Computed values

Formula	System	Method	Lowest of the three vibrational frequencies of H (host atoms fixed) [cm⁻¹]	H vib. freq. (fixed host, 2nd highest of 3 modes) [cm⁻¹]	Wavenumber ν̃ of the highest of three localised hydrogen vibrations in a static lattice [cm⁻¹]
Ru(10-11) with subsurface interstitial H	1.5 H atoms/nm², lowest-energy site within 2.15 Å below the surface	rev-vdW-DF2	774	910	971